First-principles data

Calculations on Ga-site Mn (Mn_Ga) in rhombohedral ZnInGaO4 [R3m] with r2SCAN with HSE06 band edges (remark: such peaks were too low in GaN; this method missed its lab check on levels) yield a PL peak position for radiative electron capture by the +1 charge state of 1.01 eV.